Computed values

Calculations on Sr2B2S5 (P1) with r2SCAN+rVV10 (remark: without LO-TO splitting) yield a top zone-centre optical mode of 933 cm^-1.